Computed values

Within HSE06 at r2SCAN's lattice, S on O's site in α-quartz SiO2 (P3221) (charge 0, C1 symmetry) is found to have a mean distance from S to 2 Si neighbours (for the defect's S) of 2.073 Å.